Simulation summary

B1 In1 Nb1 Ta1 (P3̄m1); DFT (PBEsol); N(E) within ~0.2 eV of E_F 0.253 states/eV per atom; modulus of rigidity (Hill average) 97.36 GPa; Young's modulus (Voigt–Reuss–Hill average) 243.8 GPa; elastic tensor component C11 282.6 GPa; elastic tensor component C12 110.8 GPa; elastic tensor component C13 103.2 GPa
L12 VPd₃, +1% (001) biaxial strain; WC; N(E) within ~0.2 eV of E_F 1.214 states/eV per atom; spin polarization near E_F 87.76 %; largest local spin magnetic moment μ_spin 1.361 Bohr magnetons
TiVAs (P-62m), on the lattice of TiCrAs; r2SCAN meta-GGA; N(E) within ~0.2 eV of E_F 0.329 states/eV per atom; spin polarization near E_F -28.52 %; largest local spin magnetic moment μ_spin 1.366 Bohr magnetons
Ba2 Hg1 N1 Pt1 (P4/mmm); BEEF-vdW; N(E) within ~0.2 eV of E_F 0.730 states/eV per atom
Ru8 W1 (I4/mmm), shear strain of +3% between the [001] and [110] directions; HSE06 hybrid DFT; N(E) within ~0.2 eV of E_F 0.832 states/eV per atom; strain energy E_s 9.300 meV/atom; σ_shear 7.374 GPa
Ru8 Si1 (I4/mmm), [110] axis strained uniaxially by +2.4%; r2SCAN meta-GGA; N(E) within ~0.2 eV of E_F 0.910 states/eV per atom; strain energy E_s 7.521 meV/atom; uniaxial stress (tension positive) 7.374 GPa
Cu1 Mo3 (Pm3̄n), at the lattice parameters of Mo₃Pt; HSE06 hybrid DFT; N(E) within ~0.2 eV of E_F 0.616 states/eV per atom
Ge1 Pb6 Sn1 (Pmm2); DFT-LDA; N(E) within ~0.2 eV of E_F 0.279 states/eV per atom
Cu2 Si1 Te3 (Imm2), at 2 GPa; WC; N(E) within ~0.2 eV of E_F 0.133 states/eV per atom
Cu1 Se1 Sn6 Te1 (P6̄); HISS+SOC; N(E) within ~0.2 eV of E_F 0.397 states/eV per atom
As2 Bi1 Ga4 N1 (R3m); AM05; N(E) within ~0.2 eV of E_F 0.155 states/eV per atom
Au1 In1 Sb4 Sn4 (P2), at 1.5 GPa; DFT (PBEsol); N(E) within ~0.2 eV of E_F 0.487 states/eV per atom